Task: estimate the HSE06+BSE result for RbCsGaF$_{5}$ in Pmmm, No. 47.
Answer: binding energy E$_{b}$ of the lowest-energy direct exciton 2.006 eV, energy of the first bright exciton 6.400 eV and n at 589 nm including e–h interaction 1.496

Experimentally, unstrained BeO (bromellite (wurtzite type), P63mc) has a refractive index of 1.719 (at 589 nm). Experimentally, unstrained BeO (wurtzite, P63mc) has an exciton binding energy of 175 meV.
Task: estimate the HSE06+BSE result for BeO (beryllia) in I4/m, No. 87 (under biaxial strain of +4.5% in the (001) plane, other dimensions fixed).
Answer: binding energy E$_{b}$ of the lowest-energy direct exciton 0.744 eV, energy of the first bright exciton 6.910 eV and n at 589 nm including e–h interaction 1.705

Task: estimate the HSE06+BSE result for CsRb2PF6 in R3.
Answer: binding energy E$_{b}$ of the lowest-energy direct exciton 1.611 eV, energy of the first bright exciton 4.534 eV and n at 589 nm including e–h interaction 1.592

Q: What does HSE06+BSE give for GaNbO$_{4}$ (gallium niobate) in F-43m, No. 216 (uniaxial strain ∥ [110]: -0.75%)?
A: The binding energy E$_{b}$ of the lowest-energy direct exciton is 2.550 eV, the energy of the first bright exciton is 4.267 eV and the n at 589 nm including e–h interaction is 1.678.